Calculated properties

r²SCAN with HSE06 band edges predicts that the Pd_Mg defect in MgPdPt2O6 in Cmmm has a (+/0) defect level above the top of the valence band of 0.80 eV, a (+/0) defect level below the bottom of the conduction band of 1.37 eV, a (0/-) defect level above the top of the valence band of 1.81 eV and a (0/-) defect level below the bottom of the conduction band of 0.35 eV.